Computed values

IInLi in P1̄, wavelength: 633, thickness: 10
functional: r2SCAN
smallest eigenvalue of the plasma frequency tensor: 0.03 eV
transparency bandwidth above the lowest plasmon energy: 1.48 eV
633 nm reflectivity: 47 %
−Re(ε)/Im(ε) at a wavelength of 633 nm: 0.23
lightness in CIE L*a*b* colour space: 79
redness (a*): -6

CuSeS in P213, wavelength: 633, thickness: 200
functional: PBEsol
smallest eigenvalue of the plasma frequency tensor: 3.87 eV
633 nm reflectivity: 31 %
−Re(ε)/Im(ε) at a wavelength of 633 nm: 0.00
lightness in CIE L*a*b* colour space: 68
redness (a*): -8
CIE b*: -4

Ca2Pt2Si in C2/c, wavelength: 633, thickness: 10
functional: PBEsol
smallest eigenvalue of the plasma frequency tensor: 2.17 eV
middle principal plasma frequency normalised by the highest: 0.40
633 nm reflectivity: 53 %
−Re(ε)/Im(ε) at a wavelength of 633 nm: 0.00
lightness in CIE L*a*b* colour space: 77
redness (a*): 0.00

TlMgTa2O6 in R3, wavelength: 633, thickness: 200
functional: r2SCAN
smallest eigenvalue of the plasma frequency tensor: 1.45 eV
middle principal plasma frequency normalised by the highest: 0.86
633 nm reflectivity: 8 %
−Re(ε)/Im(ε) at a wavelength of 633 nm: 0.00
lightness in CIE L*a*b* colour space: 37
redness (a*): 0.00